DFT results

crystal; space group; theory; result
N2 Ru1 Sr2; C2/m, monoclinic; HSE06; "size of the largest magnetic moment inside any ruthenium atomic sphere 0.85 μB; size of the largest magnetic moment inside any nitrogen atomic sphere 0.21 μB"
Cl15 N1 Pa6; Im-3m, cubic; HSE06; size of the largest magnetic moment inside any protactinium atomic sphere 0.79 μB